Computed values

| formula | symmetry | system | functional | remark | result |
|---|---|---|---|---|---|
| otherwise H-passivated (110) surface of Si | - | band of the bend of SiH bonded to two Cl and Ge (the lower in wavenumber of 2 such; one mode per cell) at the reacting site after the step SiH2Cl2(g) → SiHCl2* + H* (at two bonded surface atoms (bare Ge and bare Ge)), 1.3 nm² surface cell | r2SCAN+rVV10 | the product may have lower forms | harmonic frequency 746 1/cm; ν̃_harm with H replaced by ²H 559 1/cm |
| gas-phase bond fission B2H6 → 2 BH3 | - | - | ωB97M-V//ωB97X-D3(BJ) | not checked against measurements | BDE at 0 K 1.62 eV |
| Σ3 (111)[1-10] symmetric tilt grain boundary in rock-salt HfN | - | - | DFT (r2SCAN) | not checked against measurements | separation energy per unit area with respect to the crystal's relaxed free surfaces 5.23 J/m²; ideal brittle fracture energy of the perfect lattice on the GB planes 5.11 J/m² |
| freestanding HfO2 membrane with (101) faces and 2 cation layers, derived from the tetragonal P42/nmc polymorph | - | planes indexed using lattice constants 3.6, 3.6, 5.2 Å, after adsorption of 4 H2O on each face of the 45 Å² cell | HSE06 on r2SCAN+rVV10 geometries | not checked against measurements; it may have no barrier to the lower form; sensitive to the arrangement of H; only metastable; the k-mesh can miss a band edge | mean electron affinity χ of the two faces, referenced to the bulk conduction band minimum 0.35 eV |
| Pt(111) with 8.4 F per nm² on its terrace | - | etch step *PtF3 + *F → PtF4(g) (the Pt is an adatom, and takes F from the terrace), 1.07 nm² cell | r2SCAN+rVV10 | its electronic state is in doubt; the open-shell product is less sure | zero-point correction to the reaction energy to the separated products -0.02 eV |
| bixbyite In2O3 | Ia-3 | C on O's site next to Ga on In's site, charge +2, on the In site with 6 O at 2.13 to 2.23 Å, atom: Ga with 3 O at 1.87 to 1.89 Å and 1 C at 1.90 Å, part of the defect | r2SCAN ΔSCF | such values missed their lab check, which had only other elements; less sure, as charge may have moved towards the hole | Ga 2p binding energy minus that of gallium substituting for indium in charge state 0 0.65 eV; final-state contribution to the Ga 2p core-level shift relative to Ga on the In site in charge state 0 -0.64 eV |
| (0001)-oriented α-Al2O3 with its surface hydroxylated to 15.3 bridging OH per nm² | - | C atom (in C3H7Cl2Si; bonded to 2 H and 2 C) of the adsorbed product of the step O-H* + Si(nPr)Cl3 → O-Si(nPr)Cl2* + HCl, coverage = 0.73/nm2 | r2SCAN ΔSCF on r2SCAN+rVV10 geometries | its lab check passed, but had no case like this; the product may have lower forms | binding energy E_b of the carbon 1s level with respect to the vacuum level of the surface without adsorbates (calibrated to one measured line) 288.91 eV |
| Rh2B | Pnma | r²SCAN meta-GGA geometry, axes labelled c, a, b from longest to shortest | LAK + Boltzmann transport with a constant mean free path | the same calculation in r2SCAN missed its lab check; a component's sign depends on the scattering that is assumed | ordinary Hall coefficient for B ∥ a and ω_cτ ≪ 1 at 295 K (R_H < 0 for electrons) 0.341 ×10⁻¹⁰ m³/C; 295 K ordinary Hall coeff. (low field, B along b, − for electrons, + for holes) -2.58 ×10⁻¹⁰ m³/C; ordinary part of the weak-field Hall coefficient at 295 K for H//c (R_H < 0 if electron-like) 0.799 ×10⁻¹⁰ m³/C; orientation-averaged normal Hall coefficient at 295 K (low field, negative for n-type conduction) -0.479 ×10⁻¹⁰ m³/C |